Simulation summary

F interstitial at the coincidence-lattice interface between C54 TiSi2(001) and N-terminated TiN(111), one solute in every 1.38 nm², 7:19 surface cells coincident, 4.2° twist, TiN lattice strained by -3.1% and -3.6%, axes ordered from a (shortest) to c (longest) by RPBE (remark: not checked against measurements; an idealized interface, with no sites tried inside the TiN) -> segregation energy of the most favorable segregation site, with respect to an interstitial site in bulk TiSi2 (negative for binding) -2.69 eV